HSE06+D3 gives SiCl$_{3}$ (R$\bar{3}$, no. 148) ((0001) plane strained biaxially by -1.6%) a unit-cell parameter a of 6.312 Å, a cell parameter along the c axis of 21.32 Å, a mass density of 1.821 g cm⁻³, an avg. NN distance r$_{NN}$ of 2.027 Å, a minimum first-shell coordination distance d$_{min}$ of Cl of 2.027 Å and a longest Cl bond length in the first coordination shell of 2.027 Å.